First-principles data

Calculations on Zn on Si's site in α-quartz SiO2 in P3221 (charge -1, spin 1/2, about C2 symmetry, nucleus: O with 2 Si at 1.61 to 1.63 Å, 2.56 Å from the atom with the most spin, mean of 2 alike) with r2SCAN on HSE06 geometries (remark: in a test radical the isotropic part was over 25% off the all-electron value) yield an isotropic ¹⁷O hyperfine coupling a of -0.27 MHz and an axial ¹⁷O hyperfine coupling b (A∥ = a + 2b) of -1.59 MHz.
Calculations on an oxygen divacancy (V(O)–V(O)) in baddeleyite-type HfO2 (charge -3, spin 1/2, on the O site with 4 Hf at a mean 2.20 Å and the O site with 4 Hf at a mean 2.20 Å, about Ci symmetry, nucleus: O with 3 Hf at 2.03 to 2.12 Å, 5.14 Å from the atom with the most spin, mean of 2 alike) with PBEsol on HSE06 geometries yield an isotropic ¹⁷O hyperfine coupling a of -1.38 MHz, an axial ¹⁷O hyperfine coupling b (A∥ = a + 2b) of -0.51 MHz, a quadrupole coupling eQVzz/h of ¹⁷O of -0.90 MHz and a net spin on the atom (in its Voronoi cell) of 0.005 electrons.
With HSE, we obtain for the fluorine–hydrogen complex (F(O)–H(i)) in baddeleyite (ZrO2) (charge +1, spin 1/2, on the O site with 3 Zr at a mean 2.09 Å, about C1 symmetry, nucleus: O with 4 Zr at 2.17 to 2.25 Å, 2.21 Å from the atom with the most spin) (remark: this charge is never the stable one) an isotropic ¹⁷O hyperfine coupling a of -0.78 MHz, an axial ¹⁷O hyperfine coupling b (A∥ = a + 2b) of -3.17 MHz, a quadrupole coupling eQVzz/h of ¹⁷O of -0.83 MHz, a field-gradient asymmetry η of 0.47, a net spin on the atom (in its Voronoi cell) of 0.042 electrons and a net p spin on the atom (in its PAW sphere) of 0.007 electrons.
Calculations on a copper interstitial defect in alpha-Al2O3 in R-3c (charge 0, spin 1/2, about C1 symmetry, nucleus: O with 4 Al at 1.85 to 2.02 Å, 1.85 Å from the atom with the most spin) with r2SCAN on HSE06 geometries (remark: this charge is never the stable one; in a test radical the isotropic part was over 25% off the all-electron value) yield an isotropic ¹⁷O hyperfine coupling a of -27.1 MHz and an axial ¹⁷O hyperfine coupling b (A∥ = a + 2b) of -1.82 MHz.
With HSE, we obtain for a carbon substitutional on oxygen in β-Ga2O3 (charge +1, spin 1/2, on the O site with 3 Ga at a mean 1.87 Å, about Cs symmetry, nucleus: O with 4 Ga at 1.91 to 2.07 Å, 2.73 Å from the atom with the most spin, mean of 2 alike) (remark: this charge is never the stable one) an isotropic ¹⁷O hyperfine coupling a of -8.61 MHz, an axial ¹⁷O hyperfine coupling b (A∥ = a + 2b) of -4.84 MHz, a quadrupole coupling eQVzz/h of ¹⁷O of -1.78 MHz, a field-gradient asymmetry η of 0.30, a net spin on the atom (in its Voronoi cell) of 0.027 electrons and a net s spin on the atom (in its PAW sphere) of 0.001 electrons.
Calculations on a tin substitutional on zinc in ZnO (charge +1, spin 1/2, about C3v symmetry, nucleus: O with 1 Sn at 2.02 Å and 3 Zn at 2.04 Å, 2.02 Å from the atom with the most spin, mean of 4 alike) with HSE (remark: probably depends on the cell's size) yield an isotropic ¹⁷O hyperfine coupling a of -138 MHz, an axial ¹⁷O hyperfine coupling b (A∥ = a + 2b) of -9.44 MHz, a quadrupole coupling eQVzz/h of ¹⁷O of -2.73 MHz, a field-gradient asymmetry η of 0.09, a net spin on the atom (in its Voronoi cell) of 0.075 electrons and a net s spin on the atom (in its PAW sphere) of 0.015 electrons.